First-principles data

600 °C-grown Si_(1−x)Ge_x:Ga (x = 10%, Ga concentration 10^20.22 cm⁻³)
functional: VASP (PBEsol with hybrid band edges)
log10 of the free hole concentration p in cm⁻³: 20.20
log₁₀ solid solubility (cm⁻³): 18.78
dopant supersaturation: 0.532 eV